Simulation summary

formula	space group	system	functional	remark	result
thiodithiazyl dichloride (N2S3Cl2)	P2_1, #4	-	r2SCAN+D3(BJ)	-	directionally averaged hole effective mass (harmonic mean) 1.988 m_0
BaHBrCl	Pm, #6	-	DFT (r2SCAN)	doubtful	directionally averaged hole effective mass (harmonic mean) 1.134 m_0
Y2C3N6	C2/m, #12	-	DFT (r2SCAN)	doubtful	directionally averaged hole effective mass (harmonic mean) 1.569 m_0
GeBiTe3	P-31m, #162	2D sheet, 1L	r2SCAN+D3(BJ)	-	directionally averaged hole effective mass (harmonic mean) 0.671 m_0
AuSnInSe3	Cmcm, #63	-	DFT (r2SCAN)	-	directionally averaged hole effective mass (harmonic mean) 0.347 m_0
ScSe2	P-1	sheet, 2 layers	DFT (LDA)	-	directionally averaged hole effective mass (harmonic mean) 1.110 m_0
GdAlF6	Fm-3m, #225	-	HISS	doubtful	directionally averaged hole effective mass (harmonic mean) 5.193 m_0
Al4Si4TeSe3	Pm, #6	-	r2SCAN+rVV10	-	directionally averaged hole effective mass (harmonic mean) 0.410 m_0; modulus of rigidity (Hill average) 22.69 GPa; E_Hill 56.49 GPa; alloy formation enthalpy from the R-3m parent compounds AlSiTe and AlSiSe 5.107 meV per atom; ν_VRH 0.245
Cu2TeCl6	R-3	-	DFT (LDA)	doubtful	directionally averaged hole effective mass (harmonic mean) 4.929 m_0
InGa2TeSSe	Cm	-	r2SCAN+D3(BJ)	-	directionally averaged hole effective mass (harmonic mean) 0.670 m_0; alloy formation enthalpy from the Cm parent compounds InGa2Te2Se and InGa2S2Se 10.35 meV per atom
ZrTiNi2InSb	Fdd2, #43	-	DFT (PBEsol)	doubtful	directionally averaged hole effective mass (harmonic mean) 1.005 m_0
Na2LiPSe4	I-4	-	r2SCAN+D3(BJ)	-	directionally averaged hole effective mass (harmonic mean) 0.970 m_0